Relaxed structures from a DFT study of interstitial Ni at the threading edge (a-type) dislocation in GaN (P63mc)

They can include metastable forms and reference structures, such as a clean host or a free molecule. Learned potentials proposed many of the starting structures, and made any amorphous part.

The defect in the dipole's cell (Ga340N340Ni, charge -1, net moment 1 μB), relaxed in r2SCAN:
681
Lattice="27.1054 0 -0.0001 1.511 27.6512 -0.0001 0 0 10.3674" pbc="T T T"
Ga 19.521 1.538 0.002
Ga 16.194 1.601 0.001
Ga 22.855 1.592 0.001
Ga 12.819 1.773 0.003
Ga 26.249 1.76 0.002
Ga 2.557 1.944 0.003
Ga 9.425 1.954 0.003
Ga 5.995 2.13 0
Ga 17.885 4.286 0
Ga 21.16 4.274 0
Ga 14.597 4.38 -0.001
Ga 4.121 4.739 0.004
Ga 7.867 4.756 0.004
Ga 19.523 7.013 0
Ga 22.717 7.036 -0.001
Ga 16.338 7.073 0
Ga 10.044 7.4 -0.001
Ga 17.976 9.81 0.001
Ga 21.073 9.779 0.001
Ga 14.911 9.938 0.003
Ga 24.162 9.854 0.002
Ga 27.194 10.041 0.002
Ga 11.897 10.127 0.003
Ga 8.969 10.413 -0.001
Ga 16.491 12.684 0
Ga 25.593 12.757 -0.001
Ga 13.5 12.891 0.001
Ga 1.445 13.053 0
Ga 10.526 13.119 0.003
Ga 4.453 13.262 0.002
Ga 7.515 13.282 0.003
Ga 12.073 15.858 0.004
Ga 2.902 15.969 0.003
Ga 9.044 16.01 0.006
Ga 5.971 16.051 0.005
Ga 13.668 18.605 0.003
Ga 1.301 18.684 0.002
Ga 10.608 18.746 0.006
Ga 4.392 18.795 0.005
Ga 7.506 18.815 0.006
Ga 15.417 21.311 0.005
Ga 26.657 21.361 0.004
Ga 2.716 21.5 0.003
Ga 9.1 21.549 0.004
Ga 12.275 21.458 0.004
Ga 5.908 21.565 0.004
Ga 21.032 23.587 0.018
Ga 17.48 23.914 0.002
Ga 24.592 23.936 0.002
Ga 14.11 24.097 0.002
Ga 27.982 24.124 0.002
Ga 10.792 24.241 0.002
Ga 4.212 24.258 0.002
Ga 7.506 24.296 0.003
Ga 19.35 26.46 0
Ga 22.715 26.463 0
Ga 15.929 26.669 0.004
Ga 26.152 26.676 0.004
Ga 2.452 26.857 0.003
Ga 12.544 26.851 0.003
Ga 5.838 27.006 0.002
Ga 9.172 27.003 0.002
Ni 21.035 20.497 0.398
N 17.977 9.815 1.947
N 21.077 9.781 1.945
N 14.906 9.949 1.95
N 24.169 9.859 1.945
N 27.211 10.05 1.945
N 11.878 10.14 1.949
N 3.036 10.373 1.927
N 8.943 10.415 1.928
N 5.989 10.648 1.905
N 19.525 12.562 1.933
N 22.573 12.584 1.933
N 16.499 12.699 1.942
N 25.585 12.77 1.939
N 13.506 12.91 1.946
N 1.438 13.062 1.938
N 10.531 13.131 1.942
N 4.439 13.289 1.933
N 7.527 13.31 1.934
N 21.036 15.294 1.902
N 18.037 15.421 1.928
N 24.031 15.465 1.927
N 15.074 15.678 1.942
N 26.982 15.777 1.938
N 12.081 15.875 1.946
N 2.892 15.986 1.942
N 9.055 16.028 1.945
N 5.972 16.066 1.944
N 19.562 18.09 1.909
N 22.496 18.108 1.907
N 16.67 18.434 1.93
N 25.386 18.493 1.927
N 13.664 18.62 1.946
N 1.304 18.696 1.944
N 4.393 18.802 1.949
N 7.51 18.822 1.95
N 10.612 18.758 1.949
N 23.567 21.185 1.95
N 19.521 1.524 1.968
N 16.193 1.583 1.968
N 22.857 1.571 1.968
N 26.253 1.732 1.967
N 12.815 1.75 1.968
N 2.563 1.919 1.97
N 9.419 1.933 1.97
N 5.995 2.097 1.977
N 17.883 4.274 1.963
N 21.163 4.261 1.962
N 24.47 4.334 1.963
N 14.589 4.369 1.964
N 0.73 4.498 1.966
N 11.243 4.537 1.967
N 4.168 4.712 1.975
N 7.818 4.73 1.976
N 19.524 7.008 1.956
N 22.731 7.03 1.956
N 16.325 7.071 1.957
N 25.952 7.144 1.957
N 13.123 7.209 1.959
N 2.092 7.36 1.955
N 9.893 7.412 1.957
N 5.212 7.796 1.955
N 6.78 7.806 1.956
N 18.482 21.162 1.953
N 15.424 21.31 1.959
N 26.645 21.354 1.957
N 2.714 21.494 1.956
N 9.102 21.546 1.957
N 12.279 21.457 1.956
N 5.909 21.56 1.956
N 21.031 23.623 1.993
N 17.48 23.894 1.969
N 24.591 23.91 1.968
N 14.11 24.075 1.963
N 27.982 24.096 1.963
N 4.212 24.237 1.963
N 10.794 24.223 1.963
N 7.507 24.281 1.963
N 19.347 26.45 1.973
N 22.718 26.451 1.973
N 15.928 26.643 1.969
N 26.153 26.644 1.968
N 2.453 26.826 1.966
N 12.544 26.825 1.967
N 5.835 26.98 1.969
N 9.176 26.98 1.969
Ga 19.858 19.933 2.432
Ga 22.2 19.948 2.437
Ga 17.851 0.659 2.593
Ga 21.192 0.658 2.593
Ga 14.47 0.827 2.596
Ga 24.588 0.826 2.596
Ga 0.891 1.009 2.597
Ga 11.082 1.01 2.597
Ga 4.309 1.181 2.594
Ga 7.679 1.181 2.594
Ga 16.22 3.431 2.594
Ga 19.521 3.371 2.595
Ga 22.828 3.417 2.594
Ga 12.883 3.589 2.595
Ga 26.184 3.568 2.595
Ga 2.482 3.757 2.6
Ga 9.499 3.773 2.6
Ga 5.995 3.973 2.601
Ga 17.91 6.118 2.595
Ga 21.134 6.104 2.594
Ga 14.689 6.213 2.594
Ga 24.37 6.176 2.594
Ga 0.526 6.334 2.594
Ga 11.451 6.377 2.594
Ga 3.817 6.534 2.596
Ga 8.176 6.555 2.597
Ga 19.52 8.849 2.595
Ga 16.404 8.915 2.597
Ga 22.648 8.87 2.595
Ga 25.754 8.981 2.597
Ga 13.325 9.053 2.599
Ga 1.699 9.186 2.6
Ga 10.292 9.244 2.6
Ga 4.611 9.552 2.594
Ga 7.378 9.568 2.594
Ga 21.057 11.614 2.59
Ga 17.981 11.651 2.593
Ga 24.129 11.694 2.592
Ga 14.944 11.795 2.596
Ga 27.152 11.894 2.594
Ga 11.946 11.993 2.596
Ga 3.008 12.195 2.595
Ga 8.973 12.237 2.596
Ga 5.988 12.404 2.596
Ga 19.513 14.385 2.582
Ga 22.573 14.407 2.581
Ga 16.494 14.535 2.591
Ga 25.586 14.605 2.589
Ga 13.52 14.761 2.593
Ga 1.441 14.895 2.593
Ga 10.527 14.964 2.596
Ga 4.449 15.094 2.597
Ga 7.507 15.115 2.598
Ga 21.036 17.091 2.559
Ga 18.041 17.246 2.58
Ga 24.029 17.289 2.578
Ga 15.115 17.527 2.587
Ga 26.951 17.616 2.587
Ga 12.103 17.714 2.595
Ga 2.872 17.81 2.596
Ga 5.956 17.887 2.597
Ga 9.048 17.852 2.597
Ga 16.909 20.254 2.601
Ga 25.153 20.307 2.599
Ga 1.16 20.519 2.596
Ga 13.813 20.452 2.596
Ga 4.326 20.629 2.595
Ga 10.671 20.588 2.595
Ga 7.503 20.651 2.595
Ga 19.128 22.9 2.587
Ga 22.936 22.921 2.586
Ga 15.736 23.123 2.587
Ga 26.343 23.162 2.587
Ga 2.579 23.32 2.591
Ga 12.416 23.286 2.591
Ga 5.87 23.392 2.593
Ga 9.138 23.379 2.593
Ga 21.032 25.522 2.588
Ga 17.589 25.717 2.595
Ga 24.483 25.731 2.595
Ga 14.195 25.903 2.595
Ga 27.896 25.921 2.595
Ga 4.173 26.073 2.594
Ga 7.505 26.121 2.593
Ga 10.83 26.062 2.594
N 20.237 19.872 4.444
N 21.822 19.884 4.445
N 17.914 6.123 4.548
N 21.127 6.11 4.548
N 14.713 6.213 4.548
N 24.346 6.18 4.547
N 0.446 6.325 4.543
N 11.535 6.364 4.545
N 3.56 6.492 4.525
N 8.438 6.512 4.526
N 19.517 8.841 4.54
N 16.405 8.903 4.54
N 22.642 8.862 4.539
N 13.342 9.038 4.54
N 25.739 8.969 4.537
N 1.661 9.166 4.535
N 10.333 9.22 4.537
N 4.539 9.537 4.506
N 7.453 9.553 4.506
N 17.97 11.632 4.532
N 21.056 11.597 4.53
N 24.138 11.675 4.531
N 14.938 11.778 4.537
N 27.158 11.879 4.534
N 11.941 11.972 4.539
N 3.005 12.189 4.526
N 8.978 12.23 4.528
N 5.99 12.367 4.516
N 19.501 14.354 4.515
N 22.586 14.376 4.514
N 16.489 14.524 4.529
N 25.594 14.595 4.527
N 13.511 14.74 4.538
N 1.45 14.884 4.532
N 10.519 14.951 4.537
N 4.456 15.077 4.531
N 7.5 15.098 4.532
N 21.038 17.021 4.476
N 18.072 17.247 4.508
N 24.002 17.292 4.506
N 15.132 17.512 4.534
N 26.936 17.606 4.531
N 12.107 17.702 4.541
N 2.868 17.8 4.538
N 9.044 17.842 4.541
N 5.953 17.88 4.54
N 17.094 20.242 4.549
N 24.973 20.298 4.547
N 28.207 20.518 4.549
N 4.308 20.632 4.548
N 10.687 20.587 4.55
N 7.501 20.653 4.549
N 17.846 0.688 4.562
N 21.196 0.689 4.562
N 14.469 0.851 4.56
N 24.587 0.855 4.559
N 0.889 1.037 4.56
N 11.083 1.034 4.561
N 4.314 1.213 4.565
N 7.674 1.212 4.565
N 16.219 3.449 4.556
N 19.52 3.389 4.556
N 22.827 3.438 4.556
N 12.89 3.604 4.557
N 26.176 3.587 4.556
N 2.469 3.772 4.564
N 9.513 3.784 4.564
N 5.996 4.033 4.576
N 13.874 20.447 4.551
N 19.193 22.938 4.56
N 22.874 22.96 4.558
N 15.762 23.132 4.555
N 26.318 23.176 4.553
N 2.569 23.335 4.554
N 12.424 23.297 4.555
N 5.867 23.405 4.554
N 9.139 23.39 4.554
N 21.032 25.568 4.569
N 17.596 25.739 4.563
N 24.476 25.757 4.562
N 14.198 25.925 4.559
N 27.892 25.947 4.559
N 4.175 26.099 4.559
N 7.505 26.142 4.558
N 10.827 26.085 4.559
Ga 4.884 7.714 5.09
Ga 7.11 7.729 5.091
Ga 19.521 1.543 5.185
Ga 16.192 1.605 5.186
Ga 22.857 1.596 5.186
Ga 12.82 1.769 5.186
Ga 26.247 1.756 5.186
Ga 2.555 1.941 5.186
Ga 9.426 1.951 5.186
Ga 5.995 2.128 5.184
Ga 17.884 4.287 5.184
Ga 21.161 4.276 5.184
Ga 14.596 4.382 5.183
Ga 24.462 4.352 5.183
Ga 0.708 4.511 5.181
Ga 11.265 4.545 5.181
Ga 4.12 4.738 5.188
Ga 7.867 4.755 5.188
Ga 19.523 7.013 5.184
Ga 22.717 7.036 5.183
Ga 16.337 7.074 5.184
Ga 25.907 7.147 5.182
Ga 13.17 7.207 5.182
Ga 1.944 7.353 5.183
Ga 10.044 7.4 5.183
Ga 17.976 9.81 5.186
Ga 21.073 9.778 5.184
Ga 14.913 9.943 5.186
Ga 24.162 9.855 5.186
Ga 27.192 10.045 5.186
Ga 11.897 10.128 5.187
Ga 3.012 10.374 5.182
Ga 8.969 10.413 5.183
Ga 5.99 10.573 5.172
Ga 19.52 12.554 5.182
Ga 22.578 12.576 5.182
Ga 16.497 12.695 5.184
Ga 25.587 12.768 5.183
Ga 13.502 12.894 5.186
Ga 1.444 13.056 5.184
Ga 10.527 13.121 5.187
Ga 4.452 13.263 5.186
Ga 7.515 13.283 5.187
Ga 21.038 15.273 5.179
Ga 18.052 15.429 5.178
Ga 24.019 15.474 5.177
Ga 15.076 15.663 5.184
Ga 26.983 15.767 5.183
Ga 12.078 15.86 5.188
Ga 2.897 15.971 5.188
Ga 9.046 16.012 5.19
Ga 5.97 16.053 5.189
Ga 19.647 18.109 5.154
Ga 22.415 18.127 5.154
Ga 16.723 18.411 5.191
Ga 25.337 18.474 5.191
Ga 13.691 18.602 5.189
Ga 1.279 18.681 5.189
Ga 10.618 18.745 5.19
Ga 4.383 18.795 5.189
Ga 7.506 18.815 5.19
Ga 18.835 21.102 5.175
Ga 23.226 21.128 5.173
Ga 15.549 21.288 5.182
Ga 26.525 21.337 5.181
Ga 2.671 21.493 5.186
Ga 9.111 21.546 5.188
Ga 12.321 21.451 5.186
Ga 5.897 21.562 5.187
Ga 21.032 23.681 5.194
Ga 17.514 23.888 5.189
Ga 24.558 23.909 5.189
Ga 14.132 24.079 5.185
Ga 27.96 24.105 5.185
Ga 10.801 24.233 5.186
Ga 4.204 24.25 5.186
Ga 7.506 24.292 5.186
Ga 19.347 26.478 5.188
Ga 22.718 26.48 5.188
Ga 15.937 26.659 5.188
Ga 26.144 26.665 5.188
Ga 2.447 26.849 5.187
Ga 12.549 26.843 5.187
Ga 5.836 27.002 5.186
Ga 9.174 26.999 5.186
N 17.883 4.274 7.146
N 21.163 4.261 7.146
N 24.469 4.334 7.147
N 14.589 4.369 7.148
N 0.729 4.498 7.15
N 19.524 7.008 7.139
N 22.731 7.03 7.139
N 16.325 7.072 7.141
N 25.952 7.144 7.14
N 13.123 7.209 7.142
N 2.091 7.36 7.139
N 9.893 7.412 7.14
N 5.211 7.796 7.139
N 6.78 7.806 7.139
N 17.978 9.816 7.131
N 21.077 9.782 7.129
N 24.168 9.86 7.129
N 14.906 9.95 7.133
N 11.878 10.141 7.132
N 27.21 10.051 7.128
N 3.035 10.373 7.111
N 8.943 10.415 7.112
N 5.989 10.648 7.088
N 19.525 12.566 7.118
N 22.572 12.588 7.117
N 16.501 12.702 7.124
N 25.583 12.773 7.121
N 13.507 12.911 7.13
N 1.438 13.063 7.122
N 10.532 13.131 7.126
N 4.439 13.29 7.117
N 7.527 13.31 7.118
N 21.036 15.305 7.1
N 18.041 15.429 7.107
N 24.027 15.473 7.106
N 15.075 15.68 7.127
N 26.981 15.78 7.123
N 12.082 15.876 7.129
N 2.891 15.987 7.125
N 9.056 16.028 7.128
N 5.972 16.066 7.127
N 19.568 18.12 7.056
N 22.491 18.137 7.055
N 16.676 18.436 7.124
N 25.38 18.495 7.122
N 13.669 18.62 7.13
N 1.3 18.695 7.127
N 4.391 18.802 7.132
N 7.51 18.822 7.133
N 10.614 18.758 7.133
N 18.564 21.143 7.086
N 23.49 21.167 7.083
N 15.449 21.31 7.122
N 26.622 21.353 7.12
N 2.705 21.493 7.134
N 9.104 21.545 7.138
N 12.288 21.456 7.135
N 5.907 21.559 7.138
N 24.589 23.901 7.149
N 14.112 24.073 7.145
N 27.981 24.093 7.144
N 4.211 24.236 7.145
N 10.795 24.222 7.146
N 7.507 24.28 7.146
N 2.453 26.825 7.149
N 12.544 26.824 7.15
N 19.521 1.522 7.151
N 16.194 1.582 7.153
N 22.856 1.569 7.152
N 12.816 1.749 7.151
N 26.253 1.731 7.15
N 2.562 1.919 7.153
N 9.419 1.932 7.154
N 5.995 2.096 7.16
N 11.243 4.536 7.151
N 4.168 4.712 7.159
N 7.818 4.73 7.16
N 21.031 23.615 7.173
N 17.483 23.884 7.151
N 19.349 26.446 7.16
N 22.716 26.447 7.16
N 15.93 26.64 7.151
N 26.152 26.641 7.151
N 5.835 26.98 7.152
N 9.176 26.979 7.152
Ga 21.036 17.122 7.738
Ga 17.852 0.655 7.779
Ga 21.191 0.655 7.779
Ga 14.47 0.825 7.779
Ga 24.587 0.824 7.779
Ga 0.891 1.008 7.78
Ga 11.082 1.01 7.78
Ga 4.309 1.18 7.777
Ga 7.679 1.181 7.777
Ga 16.221 3.43 7.778
Ga 19.521 3.37 7.778
Ga 22.828 3.416 7.778
Ga 12.883 3.588 7.779
Ga 26.183 3.567 7.779
Ga 2.482 3.757 7.783
Ga 9.499 3.773 7.783
Ga 5.995 3.973 7.784
Ga 17.91 6.118 7.778
Ga 21.134 6.104 7.778
Ga 14.689 6.213 7.778
Ga 24.37 6.176 7.777
Ga 0.526 6.334 7.777
Ga 11.451 6.377 7.778
Ga 3.816 6.534 7.779
Ga 8.176 6.555 7.78
Ga 19.52 8.85 7.779
Ga 16.404 8.915 7.78
Ga 22.647 8.871 7.779
Ga 25.754 8.982 7.781
Ga 13.326 9.054 7.782
Ga 1.698 9.186 7.783
Ga 10.292 9.244 7.784
Ga 4.61 9.552 7.777
Ga 7.378 9.568 7.777
Ga 21.057 11.616 7.774
Ga 17.981 11.653 7.777
Ga 24.128 11.696 7.776
Ga 14.946 11.796 7.779
Ga 27.15 11.896 7.777
Ga 11.946 11.994 7.779
Ga 3.007 12.195 7.779
Ga 8.973 12.237 7.78
Ga 5.988 12.404 7.779
Ga 19.511 14.39 7.769
Ga 22.574 14.412 7.768
Ga 16.498 14.54 7.773
Ga 25.582 14.61 7.772
Ga 13.521 14.762 7.777
Ga 1.44 14.896 7.777
Ga 10.527 14.965 7.78
Ga 4.448 15.095 7.781
Ga 7.507 15.115 7.782
Ga 18.062 17.259 7.764
Ga 24.008 17.302 7.764
Ga 15.12 17.529 7.778
Ga 26.947 17.618 7.778
Ga 12.106 17.715 7.779
Ga 2.87 17.811 7.78
Ga 5.955 17.887 7.78
Ga 9.048 17.852 7.78
Ga 19.898 19.939 7.758
Ga 22.16 19.958 7.752
Ga 16.944 20.267 7.763
Ga 25.12 20.319 7.761
Ga 1.147 20.521 7.769
Ga 13.827 20.455 7.769
Ga 4.322 20.63 7.774
Ga 10.675 20.589 7.775
Ga 7.503 20.651 7.776
Ga 19.125 22.885 7.783
Ga 22.94 22.906 7.782
Ga 15.734 23.12 7.771
Ga 26.345 23.159 7.771
Ga 2.578 23.318 7.773
Ga 12.416 23.285 7.773
Ga 5.869 23.391 7.775
Ga 9.138 23.378 7.775
Ga 21.031 25.507 7.786
Ga 17.589 25.711 7.777
Ga 24.482 25.725 7.776
Ga 14.195 25.902 7.776
Ga 27.896 25.919 7.776
Ga 4.173 26.072 7.776
Ga 7.505 26.121 7.776
Ga 10.831 26.061 7.776
N 22.435 19.848 9.649
N 17.849 0.678 9.747
N 21.193 0.68 9.747
N 14.466 0.858 9.742
N 24.59 0.862 9.742
N 0.892 1.043 9.744
N 11.08 1.04 9.744
N 4.315 1.217 9.748
N 7.673 1.216 9.748
N 16.221 3.446 9.74
N 19.52 3.386 9.74
N 22.826 3.436 9.739
N 12.889 3.606 9.74
N 26.177 3.59 9.739
N 2.47 3.774 9.747
N 9.512 3.786 9.748
N 17.914 6.121 9.732
N 21.127 6.109 9.731
N 14.713 6.212 9.731
N 24.346 6.179 9.73
N 0.446 6.326 9.727
N 11.535 6.364 9.728
N 3.561 6.492 9.708
N 8.438 6.512 9.709
N 19.517 8.841 9.723
N 16.406 8.902 9.724
N 22.641 8.862 9.722
N 13.341 9.035 9.724
N 25.739 8.968 9.721
N 1.663 9.164 9.718
N 10.333 9.22 9.72
N 4.54 9.536 9.689
N 7.453 9.552 9.69
N 17.971 11.631 9.716
N 21.056 11.597 9.714
N 24.137 11.674 9.715
N 14.932 11.77 9.72
N 27.164 11.871 9.717
N 11.939 11.97 9.723
N 3.007 12.186 9.71
N 8.978 12.228 9.712
N 5.99 12.366 9.699
N 19.5 14.359 9.701
N 22.587 14.38 9.7
N 16.472 14.504 9.711
N 25.611 14.575 9.709
N 13.503 14.735 9.721
N 1.458 14.878 9.715
N 10.515 14.949 9.72
N 4.46 15.074 9.714
N 7.5 15.095 9.716
N 21.038 17.066 9.663
N 18.017 17.199 9.69
N 24.055 17.244 9.69
N 15.1 17.502 9.72
N 26.968 17.597 9.717
N 12.091 17.697 9.724
N 2.883 17.796 9.721
N 9.039 17.839 9.724
N 5.957 17.877 9.723
N 19.635 19.823 9.657
N 16.853 20.264 9.71
N 25.214 20.322 9.708
N 13.79 20.449 9.726
N 1.185 20.521 9.723
N 4.334 20.631 9.728
N 10.66 20.587 9.729
N 7.501 20.652 9.73
N 19.105 22.936 9.747
N 22.964 22.961 9.745
N 15.722 23.149 9.742
N 26.358 23.194 9.741
N 2.585 23.342 9.738
N 12.408 23.304 9.739
N 5.871 23.408 9.737
N 9.134 23.393 9.737
N 17.582 25.756 9.743
N 24.49 25.775 9.742
N 14.189 25.938 9.741
N 27.902 25.961 9.74
N 4.179 26.105 9.742
N 7.505 26.145 9.741
N 10.824 26.09 9.742
N 5.996 4.035 9.76
N 21.032 25.519 9.762
Ga 4.885 7.714 10.274
Ga 7.11 7.729 10.275
Ga 21.038 15.298 10.345
Ga 19.578 18.091 10.346
Ga 22.482 18.115 10.344
Ga 25.369 18.481 10.35
Ga 24.461 4.351 10.366
Ga 0.708 4.512 10.365
Ga 11.264 4.546 10.364
Ga 25.906 7.146 10.365
Ga 13.17 7.206 10.365
Ga 1.944 7.352 10.366
Ga 3.012 10.372 10.366
Ga 5.99 10.572 10.355
Ga 19.521 12.556 10.365
Ga 22.576 12.579 10.365
Ga 18.03 15.408 10.361
Ga 24.04 15.453 10.361
Ga 15.068 15.658 10.365
Ga 26.99 15.762 10.364
Ga 16.689 18.418 10.351
Ga 18.516 21.12 10.356
Ga 23.546 21.151 10.352
